Computed values

Q: What does r2SCAN+rVV10 give for tetragonal Pt3Ge(211) on orthorhombic Na2PtO2(011)?
A: The shortest distance across the interface is 1.92 Å and the interfacial dipole energy is 3.41 eV.

Task: estimate the r2SCAN+rVV10 result for orthorhombic ZrGe2(010) on hexagonal CrSi2(10-10).
Answer: shortest distance across the interface 2.41 Å

Task: estimate the r2SCAN+rVV10 result for tetragonal Ni3P(110) on trigonal BaMg2Bi2(0001).
Answer: shortest distance across the interface 2.46 Å and interfacial dipole energy 1.46 eV

Task: estimate the r2SCAN+rVV10 result for tetragonal PrSF(001) on cubic Ge(100).
Answer: shortest distance across the interface 2.49 Å and interfacial dipole energy -0.214 eV

Task: estimate the r2SCAN+rVV10 result for Cmmm Ta5B6(010) on Cmcm NbB(010).
Answer: shortest distance across the interface 2.36 Å

Q: What does r2SCAN+rVV10 give for Fm-3m Cu(111) on P63/m PrBr3(10-10)?
A: The shortest distance across the interface is 2.62 Å and the interfacial dipole energy is 0.692 eV.

Q: What does r2SCAN+rVV10 give for cubic Ag(110) on rhombohedral NaYS2(10-14), coincidence cell 4?
A: The shortest distance across the interface is 2.52 Å and the interfacial dipole energy is 1.06 eV.

Q: What does r2SCAN+rVV10 give for trigonal Ti2O(01-11) on tetragonal ZnSnAs2(110)?
A: The shortest distance across the interface is 2.44 Å and the interfacial dipole energy is -1.21 eV.

Q: What does r2SCAN+rVV10 give for orthorhombic W2C(010) on tetragonal TeO2(100)?
A: The shortest distance across the interface is 1.87 Å and the interfacial dipole energy is 0.356 eV.

Q: What does r2SCAN+rVV10 give for Fd-3m YRh2(100) on I41/a CaMoO4(001)?
A: The shortest distance across the interface is 2.18 Å and the interfacial dipole energy is -0.0188 eV.

Task: estimate the r2SCAN+rVV10 result for hexagonal TiB2(10-11) on monoclinic Ba2ZnO3(001).
Answer: shortest distance across the interface 1.46 Å and interfacial dipole energy 2.48 eV

Q: What does r2SCAN+rVV10 give for cubic Al(100) on cubic Cu3VSe4(100)?
A: The shortest distance across the interface is 2.49 Å.

Q: What does r2SCAN+rVV10 give for hexagonal Dy(0001) on cubic GaAs(110), coincidence cell 2?
A: The shortest distance across the interface is 2.74 Å and the interfacial dipole energy is -1.07 eV.

Q: What does r2SCAN+rVV10 give for rhombohedral SrSn2As2(0001) on orthorhombic ZrO2(100)?
A: The shortest distance across the interface is 2.98 Å and the interfacial dipole energy is -0.577 eV.

Task: estimate the r2SCAN+rVV10 result for cubic Pt(100) on rhombohedral NaHoS2(10-14).
Answer: shortest distance across the interface 2.34 Å and interfacial dipole energy 1.86 eV

Task: estimate the r2SCAN+rVV10 result for orthorhombic YSi(001) on cubic K2Pt(110).
Answer: shortest distance across the interface 2.40 Å and interfacial dipole energy 1.05 eV

Q: What does r2SCAN+rVV10 give for hexagonal YCo5(0001) on trigonal BaMg2Bi2(0001)?
A: The shortest distance across the interface is 2.77 Å and the interfacial dipole energy is 1.11 eV.

Q: What does r2SCAN+rVV10 give for hexagonal Pr(0001) on orthorhombic InOF(100)?
A: The shortest distance across the interface is 2.27 Å and the interfacial dipole energy is -2.29 eV.

Q: What does r2SCAN+rVV10 give for P6/mmm TaB2(10-12) on Fm-3m K2PtCl6(100)?
A: The shortest distance across the interface is 2.45 Å and the interfacial dipole energy is 0.325 eV.

Q: What does r2SCAN+rVV10 give for tetragonal MnIr(101) on orthorhombic Ca2Sn(100), coincidence cell 2?
A: The shortest distance across the interface is 2.61 Å and the interfacial dipole energy is 2.72 eV.

Task: estimate the r2SCAN+rVV10 result for tetragonal In(101) on tetragonal SmSF(001).
Answer: shortest distance across the interface 2.81 Å and interfacial dipole energy -0.816 eV

Task: estimate the r2SCAN+rVV10 result for Im-3m K(111) on P63mc ZnS(10-10) [4H polytype], fit 3.
Answer: shortest distance across the interface 2.98 Å and interfacial dipole energy -2.51 eV

Q: What does r2SCAN+rVV10 give for trigonal TiSe2(0001) on monoclinic YNbO4(010)?
A: The shortest distance across the interface is 3.02 Å and the interfacial dipole energy is -0.0527 eV.

Task: estimate the r2SCAN+rVV10 result for cubic Rh2P(100) on cubic CdS(100).
Answer: shortest distance across the interface 2.28 Å and interfacial dipole energy 0.688 eV

Task: estimate the r2SCAN+rVV10 result for cubic YB12(100) on cubic Si(100).
Answer: shortest distance across the interface 2.18 Å and interfacial dipole energy 0.527 eV

Q: What does r2SCAN+rVV10 give for cubic Au(111) on hexagonal ZnS(0001)A [4H polytype]?
A: The shortest distance across the interface is 2.35 Å and the interfacial dipole energy is -0.188 eV.

Q: What does r2SCAN+rVV10 give for Im-3m W(110) on F-43m CuBr(110)?
A: The shortest distance across the interface is 2.55 Å and the interfacial dipole energy is -0.139 eV.

Q: What does r2SCAN+rVV10 give for cubic HfN(100) on rhombohedral NaTlO2(10-11)?
A: The shortest distance across the interface is 1.85 Å and the interfacial dipole energy is -1.58 eV.

Q: What does r2SCAN+rVV10 give for Fm-3m ZrC(100) on Pbam Bi2Al4O9(010)?
A: The shortest distance across the interface is 2.28 Å and the interfacial dipole energy is 0.332 eV.

Task: estimate the r2SCAN+rVV10 result for Fm-3m TmN(100) on R-3c NdAlO3(01-12).
Answer: shortest distance across the interface 2.17 Å

Task: estimate the r2SCAN+rVV10 result for cubic Pt(111) on orthorhombic InSbS3(001).
Answer: shortest distance across the interface 2.22 Å and interfacial dipole energy 0.612 eV

Task: estimate the r2SCAN+rVV10 result for cubic Nb3Ge(111) on monoclinic In2Si2O7(010).
Answer: shortest distance across the interface 1.98 Å and interfacial dipole energy -0.645 eV